First-principles data

compound, symmetry, case, theory, result
Zr₂Fe₈Si₃Ge, #38, -, PBEsol+DMFT, maximum PM-phase persistent d-shell moment 0.658 μB; max. instantaneous d moment 1.861 μB; quasiparticle mass renormalization 1.819
scandium titanium tin nitride Sc₂Ti₂Sn₂N, #139, -, PBEsol+DMFT, maximum PM-phase persistent d-shell moment 0.246 μB; max. instantaneous d moment 1.606 μB; quasiparticle mass renormalization 1.158
Ti3NiS6, P-31c, -, PBEsol+DMFT, maximum PM-phase persistent d-shell moment 0.322 μB; max. instantaneous d moment 1.502 μB
intermetallic MnNi₂Zn, #139, "(100) facet, 7.5 Å film", PBEsol+DMFT, maximum PM-phase persistent d-shell moment 3.795 μB; max. instantaneous d moment 3.888 μB
H₄FeO₂Br₂, #12, -, PBEsol+DMFT, maximum PM-phase persistent d-shell moment 3.870 μB; max. instantaneous d moment 3.887 μB
Ti3AlN, R-3m, -, PBEsol+DMFT, maximum PM-phase persistent d-shell moment 0.207 μB; max. instantaneous d moment 1.608 μB; quasiparticle mass renormalization 1.253
lacunar spinel V₄AlS₈, #216, -, PBEsol+DMFT, maximum PM-phase persistent d-shell moment 0.695 μB; max. instantaneous d moment 1.926 μB
magnesium vanadium oxide Mg₅VO₆, #12, "F-for-O substitution (F_O) (site 2 of 2), 1 in 18", PBEsol+DMFT, maximum PM-phase persistent d-shell moment 3.767 μB; max. instantaneous d moment 3.820 μB